Simulation summary

antifluorite magnesium germanide by HSE -> cell volume per atom 21.6 Å3/atom
Ag2KCsTe2 (P-3m1, #164) by r2SCAN+rVV10 -> cell volume per atom 33.6 Å3/atom
Cu4Se5S (Pmmn) by r²SCAN -> Drude plasma frequency calculated with r2SCAN 3.08 eV, electrical resistivity of a square nanowire 8 nm wide at 300 K (r2SCAN) 79.8 μΩ·cm, phonon-limited resistivity at 77 K from the Ziman formula (r2SCAN) 17.39 μΩ·cm, τ_Drude (300 K, r2SCAN) 6.0 fs, temperature coefficient of the phonon-limited resistivity at 300 K 0.348 % per K, resistivity anisotropy ρ_max/ρ_min (r2SCAN) 1.54
Pd4Sr2P3 (I-4m2, #119) by r²SCAN -> G-modulus 42 GPa, E 112 GPa
Sr2Au3Zn2 (Cmcm) by r²SCAN -> formation energy -0.64 eV atom⁻¹
TiHfN2 (R-3m, #166) by Eliashberg theory (on r2SCAN's linear response, with PBEsol's spin-orbit correction) -> ξ0 (clean limit, r2SCAN + any SOC correction) 50 nm, electron–phonon coupling constant times mean square phonon energy (r2SCAN, including any spin–orbit correction) 1081 meV², logarithmic moment ω_log of the Eliashberg spectral function at the r2SCAN level, after any spin-orbit correction 26.6 meV
Ni2SrGe (P63/mmc, #194) by r²SCAN -> theoretical density 6.07 g/cm³, energy relative to competing phases -1 meV/atom, cohesive energy (E_coh) 4.15 eV atom⁻¹, density of states at the Fermi energy 0.55 per eV per atom
V2Ag2O7 (C2/c, #15) by r2SCAN+U with the gap of HSE06, with independent particles -> optical constant k of the film at 365 nm 0.32, film refractive index at 365 nm 2.10